Simulation summary

zirconium disilicide (space group Cmcm), Cl on Si's site near Si on Zr's site by PBEsol (remark: not checked against measurements) → formation energy relative to that of off-center Cl on Zr's site -0.21 eV